SrRhCoSi<sub>2</sub> (100) surface in No. 119, 8.0 Å thick film by DFT (LDA) -> work function φ 4.09 eV
ordered Mg<sub>2</sub>In<sub>2.5</sub>Ga<sub>0.5</sub>, (001)-oriented slab, thickness t ≈ 14 Å (ordered-cell indices), Al substitution at the outermost In sites by DFT (LDA) -> work function φ 4.02 eV
ordered YTe<sub>0.5</sub>S<sub>0.5</sub> (11-20) surface in No. 194, 10.0 Å thick film by DFT (LDA) -> work function φ 3.31 eV
Ba<sub>2</sub>Au (110) surface in No. 227, 11.6 Å thick film by r²SCAN+SOC -> work function φ 2.39 eV
ScNi<sub>2</sub>Ga (110) surface in No. 225, 10.5 Å thick film by r²SCAN+rVV10 -> work function φ 3.96 eV
Ru<sub>3</sub>PtGa<sub>4</sub> (10-10) surface in No. 166, 4.9 Å thick film by DFT-PBEsol -> work function φ 4.87 eV
Ag2In in Cmcm, (001) surface, 12.0 Å film by r²SCAN+SOC -> work function φ 4.29 eV
CoAl<sub>3</sub> (0001) surface in No. 194, 11.2 Å thick film by DFT-PBEsol -> work function φ 3.73 eV
Y<sub>2</sub>Au<sub>2</sub>Pb (100) surface in No. 136, 15.9 Å thick film by DFT-r2SCAN -> work function φ 3.53 eV
LuNiAl<sub>2</sub> (001) surface in No. 63, 16.9 Å thick film by vdW-DF-cx -> work function φ 4.11 eV
Ta<sub>4</sub>C<sub>2</sub>SbAs (11-20) surface in No. 187, 8.3 Å thick film by HSE12s -> work function φ 4.35 eV
TiRhSi, (100)-oriented slab, ca. 12 Å thick, outermost titanium exchanged for tantalum by DFT-PBEsol -> work function φ 3.85 eV
KBiTe<sub>2</sub> (10-10) surface in No. 166, 7.8 Å thick film by DFT-r2SCAN -> work function φ 4.18 eV
ScIrGa (001) surface in No. 62, 11.2 Å thick film by DFT-r2SCAN -> work function φ 4.49 eV
Hf<sub>2</sub>ZnIn, (110)-oriented slab, ca. 8 Å thick, outermost indium exchanged for aluminum by DFT-HSE06 -> work function φ 3.88 eV
WCr<sub>5</sub> (100) surface in No. 12, 8.6 Å thick film by r²SCAN+rVV10 -> work function φ 4.36 eV